Calculated properties

Task: estimate the r2SCAN+U result for K₂ZnV₂O₇(001) (space group P4₂/mnm, No. 136).
Answer: surface energy σ 0.41 J m-2